DFT results

According to DFT (PBEsol), tetragonal MgY$_8$S$_4$ in I4/m, No. 87 (remark: without LO-TO splitting) has a highest optical phonon frequency at Γ of 326 cm⁻¹.

At the MACE-MPA-0 (machine-learned potential) level, rhombohedral CoNi$_2$Al$_2$ in R$\bar{3}$m, No. 166 (remark: without LO-TO splitting) shows a highest optical phonon frequency at Γ of 334 cm⁻¹.

According to DFT (r2SCAN), MnFeS3 in P21/m (remark: doubtful; without LO-TO splitting) has a highest optical phonon frequency at Γ of 354 cm⁻¹.

At the EAM (force field) level, orthorhombic CoNi$_3$Al$_3$ in Imm2, No. 44 (remark: doubtful: it relaxed to a cell whose proportions differ from the given one's by over 8%; without LO-TO splitting) shows a highest optical phonon frequency at Γ of 308 cm⁻¹.

At the DFT (PBEsol) level, monoclinic Sc$_2$Fe$_2$CSn$_2$ in C2/m, No. 12 (remark: without LO-TO splitting) shows a highest optical phonon frequency at Γ of 805 cm⁻¹.

According to SevenNet-0 (machine-learned potential), rhombohedral CsLaTe$_2$ in R3m, No. 160 (remark: without LO-TO splitting) has a highest optical phonon frequency at Γ of 114 cm⁻¹.

At the DFT (PBEsol) level, tetragonal Zr$_2$Ti$_2$CrN$_5$ in I4/mmm, No. 139 (remark: without LO-TO splitting) shows a highest optical phonon frequency at Γ of 658 cm⁻¹.

At the MACE-MPA-0 (machine-learned potential) level, tetragonal Ti$_2$Pd$_3$Ag in P4/mmm, No. 123 (remark: without LO-TO splitting) shows a highest optical phonon frequency at Γ of 225 cm⁻¹.